First-principles data

At the r2SCAN meta-GGA level, Zn₂NBr in Pna2₁, No. 33 shows a high-frequency relative permittivity of 4.93.
According to r2SCAN meta-GGA, beta-gallium oxide has a high-frequency relative permittivity of 3.76. In experiments on it, the electronic permittivity is 3.57 (β).
According to r2SCAN meta-GGA, lithium thiophosphate (Li₃PS₄) in R3m, No. 160 has a high-frequency relative permittivity of 4.43, a lowest zone-center optical phonon frequency of 70 cm-1, a highest Γ-point phonon frequency including LO–TO splitting of 584 cm-1 and an average frequency of the IR-active modes of 82 cm-1.
According to r2SCAN meta-GGA, PbNaP in P6₃mc, No. 186 has a high-frequency relative permittivity of 10.34.
At the r2SCAN meta-GGA level, Ba2PdZrO6 in Fm-3m shows a high-frequency relative permittivity of 6.43, a lowest optical phonon frequency of 120 cm-1, a highest Γ-point phonon frequency including LO–TO splitting of 749 cm-1, a largest principal refractive index of 2.54 and a largest principal Born effective charge of Zr of 7.61 e.
At the r2SCAN meta-GGA level, GaSe in C2/m shows a high-frequency relative permittivity of 6.61. Measurements on GaSe (phase not stated) find an electronic permittivity of 7 (single crystal, optical dielectric constant).
According to r2SCAN meta-GGA, Mg2SnS4 in Pnma has a high-frequency relative permittivity of 5.10, a lowest zone-center optical phonon frequency of 51 cm-1 and a highest Γ-point phonon frequency including LO–TO splitting of 421 cm-1.
At the r2SCAN meta-GGA level, Mo₂WTe₂O₁₅ in Cc, No. 9 shows a high-frequency relative permittivity of 5.56, a lowest optical phonon frequency of 70 cm-1, a highest Γ-point phonon frequency including LO–TO splitting of 1040 cm-1, a largest principal refractive index of 2.46 and a largest principal Born effective charge of Mo of 8.89 e.
According to r2SCAN meta-GGA, VRbB₂O₆ in P2₁/c, No. 14 has a high-frequency relative permittivity of 2.49, a lowest zone-center optical phonon frequency of 10 cm-1 and a highest Γ-point phonon frequency including LO–TO splitting of 1516 cm-1.
At the r2SCAN meta-GGA level, Sn₂AgLiTe₃ in R3m, No. 160 shows a high-frequency relative permittivity of 21.22.
According to r2SCAN meta-GGA, anti-K2NiF4-type Sr₄P₂O has a high-frequency relative permittivity of 6.33.
According to r2SCAN meta-GGA, V2O5 in C2/m has a high-frequency relative permittivity of 5.28. As measured, V2O5 (Pmmn) has an electronic permittivity of 4.
According to r2SCAN meta-GGA, TbK₃F₆ in R3, No. 146 has a high-frequency relative permittivity of 1.92, a lowest zone-center optical phonon frequency of 92 cm-1, a highest Γ-point phonon frequency including LO–TO splitting of 466 cm-1 and an average frequency of the IR-active modes of 151 cm-1.
At the r2SCAN meta-GGA level, PdBeLiBr₅ in Cm, No. 8 shows a high-frequency relative permittivity of 4.13.
At the r2SCAN meta-GGA level, sodium hydroxide (NaOH) in P2₁/c, No. 14 shows a high-frequency relative permittivity of 2.30.
According to HSE06 hybrid DFT, LiSr3NbO6 in R-3c has a high-frequency relative permittivity of 3.63, a lowest zone-center optical phonon frequency of 65 cm-1 and a highest Γ-point phonon frequency including LO–TO splitting of 744 cm-1.
According to r2SCAN meta-GGA, strontium nitride chloride (Sr₂NCl) in R3̄m, No. 166 has a high-frequency relative permittivity of 4.29, a lowest zone-center optical phonon frequency of 109 cm-1, a highest Γ-point phonon frequency including LO–TO splitting of 452 cm-1 and an average frequency of the IR-active modes of 166 cm-1.
According to r2SCAN meta-GGA, S2I2 in Aea2 has a high-frequency relative permittivity of 6.42, a lowest zone-center optical phonon frequency of 31 cm-1, a highest Γ-point phonon frequency including LO–TO splitting of 498 cm-1 and an average frequency of the IR-active modes of 46 cm-1.
According to r2SCAN meta-GGA, strontium niobium oxynitride (SrNbO₂N) in I4cm, No. 108 has a high-frequency relative permittivity of 5.46, a lowest zone-center optical phonon frequency of 80 cm-1 and a highest Γ-point phonon frequency including LO–TO splitting of 924 cm-1.
At the r2SCAN meta-GGA level, Cu₃HoI₆ in Pmn2₁, No. 31 shows a high-frequency relative permittivity of 4.72, a lowest zone-center optical phonon frequency of 16 cm-1, a highest Γ-point phonon frequency including LO–TO splitting of 193 cm-1 and an average frequency of the IR-active modes of 88 cm-1.
At the r2SCAN meta-GGA level, MgKBO₃ in C2/m, No. 12 shows a high-frequency relative permittivity of 2.31.
At the HSE06 hybrid DFT level, copper scandium oxide (CuScO₂) in R3̄m, No. 166 shows a high-frequency relative permittivity of 4.82, a lowest zone-center optical phonon frequency of -88 cm-1 and a highest Γ-point phonon frequency including LO–TO splitting of 634 cm-1.
According to r2SCAN meta-GGA, Na2SiO3 in Cmc21 has a high-frequency relative permittivity of 2.33, a lowest optical phonon frequency of 141 cm-1, a highest Γ-point phonon frequency including LO–TO splitting of 1108 cm-1 and a 1/ε_∞ − 1/ε_0 of 0.235.
At the r2SCAN meta-GGA level, CuLa₃GeS₇ in P6₃, No. 173 shows a high-frequency relative permittivity of 6.72, a lowest zone-center optical phonon frequency of 52 cm-1, a highest Γ-point phonon frequency including LO–TO splitting of 429 cm-1 and an average frequency of the IR-active modes of 122 cm-1.